DFT results

With HSE06, we obtain for Sn migration by the vacancy mechanism in 4H-SiC (space group P63mc) (path: the lowest for long-range travel within one plane, on Si's site, paired with a vacancy of Si, charge 0) (remark: a rival form or path lies close; not checked against measurements) a pressure derivative of the migration barrier, dE_m/dP of 12.0 Å³.